First-principles data

According to ωB97M-V//r2SCAN+rVV10, Si2Cl6 on the Si(100)-(2×1):Cl surface, one Cl on every dimer atom (coverage 0.85 per nm², intact) (remark: not checked against measurements) has an energy of adsorption, negative when adsorption is favorable of -0.49 eV. At the rev-vdW-DF2 level, MoOI adsorbed on Si-terminated hexagonal MoSi2(10-11) (remark: this method missed its lab check) shows an Ead (negative = bound) of -5.70 eV and a formation energy taking Mo(s), HI(g), H2O(g) and H2(g) as the reference states of -2.26 eV. According to rev-vdW-DF2//r2SCAN+rVV10, Zr(NEtMe)4 adsorbed on hydroxylated α-Al2O3(0001), with 15.3 bridging OH per nm² (coverage 0.73 per nm², intact) (remark: not checked against measurements) has an energy of adsorption, negative when adsorption is favorable of -1.07 eV. At the RPA@PBEsol//r2SCAN+rVV10 level, RuCp2 adsorbed on Ru(0001), with a quarter layer of O in hcp hollows (2×2) (coverage 0.99 per nm², intact) (remark: not checked against measurements) shows an energy of adsorption, negative when adsorption is favorable of -0.76 eV. According to r2SCAN+rVV10, dicobalt hexacarbonyl tert-butylacetylene adsorbed on fluorinated monoclinic HfO2(-111), with 18.3 F per nm² (coverage 0.76 per nm², intact) (remark: not checked against measurements; the surface is metastable, as it has a lower form; a bond of the surface opens) has an energy of adsorption, negative when adsorption is favorable of -0.98 eV. At the rev-vdW-DF2 level, Mo(C6H6)2 adsorbed on Mo(110) (remark: this method missed its lab check) shows an Ead (negative = bound) of -2.03 eV and an E_form (ref. Mo(s), CH4(g), H2(g)) of 12.19 eV. At the RPBE-D3//r2SCAN+rVV10 level, AlMe2Cl adsorbed on amorphous SiO2 with 2.1 OSiMe3 and 2.1 OH per nm² (coverage 0.69 per nm², intact) (remark: not checked against measurements; distant slab atoms move, so it may depend on the cell's size; one small patch, and a learned potential made the glass; counts from the monomer, though the vapour can be largely dimers; the surface is metastable, as it has a lower form) shows an energy of adsorption, negative when adsorption is favorable of -1.12 eV. At the r2SCAN+rVV10 level, H2O/O-terminated TiN(111), the O filling every site of the would-be next N layer (coverage 1.08 per nm², intact) (remark: not checked against measurements; an idealized termination) shows an energy of adsorption, negative when adsorption is favorable of -0.28 eV. At the RPBE//rev-vdW-DF2 level, Al(C2H5)3 on Al/Rh-terminated RhAl(110) (remark: the same calculation in rev-vdW-DF2 missed its lab check) shows an Ead (negative = bound) of -0.16 eV and an E_form (ref. Al(s), CH4(g), H2(g)) of 4.80 eV. At the ωB97M-V//r2SCAN+rVV10 level, Hf(NMe2)4 adsorbed on bare monoclinic ZrO2(-111) (coverage 0.75 per nm², intact) (remark: not checked against measurements) shows an energy of adsorption, negative when adsorption is favorable of -4.11 eV. According to RPBE-D3//r2SCAN+rVV10, HfCl4 adsorbed on β-Si3N4(0001) with 6.0 Cl and 6.0 NH per nm² (coverage 0.67 per nm², intact) (remark: not checked against measurements) has an energy of adsorption, negative when adsorption is favorable of -0.32 eV. At the RPBE-D3//r2SCAN+rVV10 level, CH2F2 adsorbed on bare anatase TiO2(101) (coverage 0.86 per nm², intact) (remark: not checked against measurements) shows an energy of adsorption, negative when adsorption is favorable of -0.36 eV.